First-principles data

Crystal, Symmetry, System, Theory, Remark, Energy of substitution [eV]
SnPtRhSc, No. 119, "substitutional Ag on the Rh site, substituted fraction x = 1/8", r2SCAN, -, 1.5
BaSe₂S, No. 113, "substitutional K on the Ba site, substituted fraction x = 1/8", r2SCAN, -, 3.0
VCsN₂, No. 227, "substitutional Zr on the vanadium site, substituted fraction x = 1/8", HSE06, doubtful: it includes the strain energy of another functional's geometry, 0.8
NiPtRuV, No. 47, "substitutional Nb on the vanadium site, substituted fraction x = 1/8", vdW-DF2, doubtful: it includes the strain energy of another functional's geometry, -0.4
WAl5, P6322, "Au substituting for Al (site 1 of 3), 1 in 30", PET-OMat-S (machine-learned potential), -, 0.8
L12 Fe3Ga, Pm-3m, "Ag substituting for Ga, 1 in 8", r2SCAN, -, 2.0
Cu₂Sc₂Sr₃O₅Se₂, No. 139, "substitutional Sb on the Se site, substituted fraction x = 1/4", optB88-vdW, doubtful: it includes the strain energy of another functional's geometry, 1.8
CoRh₉Cr₂, No. 123, "substitutional Mn on the Co site, substituted fraction x = 1/4", MACE-MPA-0 (machine-learned potential), -, -0.8
NbPt5Pd2, I4/mmm, "Ta substituting for Nb, 1 in 5", HSE06, -, -0.4
NiHf₄Si, No. 97, "substitutional Pt on the Ni site, substituted fraction x = 1/4", HSE06, doubtful: it includes the strain energy of another functional's geometry, -1.5
CuF₃, No. 167, "substitutional Cd on the Cu site, substituted fraction x = 1/8", vdW-DF2, -, -0.9
Zn₂HfY, No. 123, "substitutional Hg on the Zn site, substituted fraction x = 1/16", r2SCAN, -, 0.1